Hf2Si (I4/mcm, No. 140), ε_biax = -1.2% in the (001) plane | PET-OMAD-S (machine-learned potential) | E_strain: 3.799 meV/atom | average of the two in-plane principal stresses (tension taken as positive): -2.843 GPa
SrBi2O4 (C2/m), +1% uniaxial strain along [001] | r2SCAN+rVV10 | E_strain: 0.151 meV/atom | stress along the uniaxial loading direction (positive for tension): 0.266 GPa
wurtzite CdSe (P63mc), -1.5% uniaxial strain along [11-20] | r2SCAN | E_strain: 0.870 meV/atom | stress along the uniaxial loading direction (positive for tension): -0.644 GPa
Cu2ZnGeTe4 (I-4, No. 82), -1% axial strain in the [100] direction | r2SCAN | E_strain: 0.391 meV/atom | stress along the uniaxial loading direction (positive for tension): -0.462 GPa
BaLuO6I (P312, No. 149), ε_biax = +3% in the (0001) plane | BLYP | E_strain: 17.18 meV/atom | average of the two in-plane principal stresses (tension taken as positive): 5.069 GPa
Cs2LiInF6 (P-3m1, No. 164), shear strain of +2.25% between the [11-20] and [0001] directions | r2SCAN+rVV10 | E_strain: 0.224 meV/atom | shear component of the stress tensor: 0.179 GPa
hexagonal GeSb4Te7, +1.5% axial strain in the [11-20] direction | rVV10 | E_strain: 1.198 meV/atom | stress along the uniaxial loading direction (positive for tension): 0.768 GPa
YScAlN3 (P3m1, No. 156), +2.4% axial strain in the [1-100] direction | LAK | E_strain: 4.881 meV/atom | stress along the uniaxial loading direction (positive for tension): 5.328 GPa
CaNb2O6 (C2/m, No. 12), under biaxial strain of +1% in the (001) plane, other dimensions fixed | BEEF-vdW | E_strain: 1.922 meV/atom | average of the two in-plane principal stresses (tension taken as positive): 2.450 GPa
In5AlAs3Bi3 (P3m1, No. 156), -1% axial strain in the [11-20] direction | r2SCAN | E_strain: 0.640 meV/atom | stress along the uniaxial loading direction (positive for tension): -0.611 GPa
Zn4SSeTe2 (Cm, No. 8), ε = +3% along [010], all other strain components zero | LDA | E_strain: 6.830 meV/atom | stress along the uniaxial loading direction (positive for tension): 2.995 GPa
3R-YCuO2, ε_biax = +1.6% in the (0001) plane | WC | E_strain: 4.478 meV/atom | average of the two in-plane principal stresses (tension taken as positive): 2.885 GPa
Al4AsSb3 (P3m1), +3% uniaxial strain along [0001] | PET-OMat-S (machine-learned potential) | E_strain: 8.158 meV/atom | stress along the uniaxial loading direction (positive for tension): 2.952 GPa
BaZrO3 (I4/mcm, No. 140), ε_biax = +3% in the (001) plane | rigid-ion Morse (force field) (remark: doubtful) | E_strain: 30.97 meV/atom | average of the two in-plane principal stresses (tension taken as positive): 10.34 GPa
PbGe8Si3 (P3m1, No. 156), shear strain of +2.25% between the [1-100] and [11-20] directions | HISS (remark: doubtful: the k-mesh, or the interpolation on it, may be too coarse) | E_strain: 3.057 meV/atom | shear component of the stress tensor: 1.738 GPa
MoSi2-type Ti2Pd (I4/mmm), -0.75% biaxial strain in the (110) plane | PET-MAD-S 1.6 (machine-learned potential) | E_strain: 1.235 meV/atom | average of the two in-plane principal stresses (tension taken as positive): -1.682 GPa
InGaSeTe (P3m1), -1.5% biaxial strain in the (0001) plane | optB88-vdW | E_strain: 3.184 meV/atom | average of the two in-plane principal stresses (tension taken as positive): -1.149 GPa
IrRhPt10 (C2/m), +3% biaxial strain in the (001) plane | PBEsol (remark: doubtful) | E_strain: 22.40 meV/atom
wurtzite CdO (P6_3mc, No. 186), under biaxial strain of +4.5% in the (10-10) plane, other dimensions fixed | PBEsol | E_strain: 39.40 meV/atom | average of the two in-plane principal stresses (tension taken as positive): 8.088 GPa
GaAl2As3 (I-4m2, No. 119), ε = +2% along [001], all other strain components zero | GFN1-xTB (tight binding) | E_strain: 2.356 meV/atom | stress along the uniaxial loading direction (positive for tension): 1.672 GPa
Ga3AlPAs3 (Pmm2, No. 25), ε_biax = +0.5% in the (001) plane | LDA | E_strain: 0.404 meV/atom | average of the two in-plane principal stresses (tension taken as positive): 0.611 GPa
Hf2GeS4Se2 (Cm, No. 8), -1% axial strain in the [010] direction | r2SCAN+rVV10 | E_strain: 0.991 meV/atom | stress along the uniaxial loading direction (positive for tension): -1.363 GPa
ZrSi2CGe2 (Imm2, No. 44), ε_biax = -3% in the (100) plane | HISS (remark: doubtful) | E_strain: 24.17 meV/atom
In2Al2P3Sb (R3m, No. 160), under biaxial strain of +2% in the (11-20) plane, other dimensions fixed | PBEsol | E_strain: 9.513 meV/atom | average of the two in-plane principal stresses (tension taken as positive): 2.932 GPa
AgCuCdSiTe4 (I-4), +2% biaxial strain in the (110) plane, other dimensions held | PBEsol | E_strain: 8.114 meV/atom | average of the two in-plane principal stresses (tension taken as positive): 2.156 GPa
B2NP (I-42d), -3.6% biaxial strain in the (001) plane, other dimensions held | SOGGA11 | E_strain: 46.50 meV/atom | average of the two in-plane principal stresses (tension taken as positive): -26.20 GPa
Au3Cu5 (Cmmm), +2.4% biaxial strain in the (001) plane, other dimensions held | MACE-MPA-0 (machine-learned potential) | E_strain: 13.37 meV/atom | average of the two in-plane principal stresses (tension taken as positive): 5.768 GPa
LaCoNiAs2 (I-4m2), -1% uniaxial strain along [001] | HSE06 (remark: doubtful) | E_strain: 0.456 meV/atom | stress along the uniaxial loading direction (positive for tension): -0.670 GPa
Mg2Cd3Se5 (R-3m, No. 166), shear strain of +1.8% between the [1-100] and [11-20] directions | r2SCAN | E_strain: 0.853 meV/atom | shear component of the stress tensor: 0.689 GPa
Bi2O2Se (I4/mmm, No. 139), shear strain of +2.4% between the [100] and [001] directions | optB88-vdW | E_strain: 0.731 meV/atom | shear component of the stress tensor: 0.530 GPa
SnGeSTe (R3m, No. 160), ε_biax = +2.4% in the (0001) plane | PBEsol | E_strain: 7.617 meV/atom | average of the two in-plane principal stresses (tension taken as positive): 2.050 GPa
27R-SiC, ε_biax = -1.6% in the (0001) plane | r2SCAN | E_strain: 10.72 meV/atom | average of the two in-plane principal stresses (tension taken as positive): -10.71 GPa